the phosphorus impurity occupying silicon site 2 in plane 4, surrounded by 4 Si, at an amorphous Co0.50Si0.50 contact on silicon (sample 1) was studied in a tunnelling model on HSE06 with spin–orbit coupling, where its log₁₀ of the contact resistance-area product in Ω·cm² equals -9.27.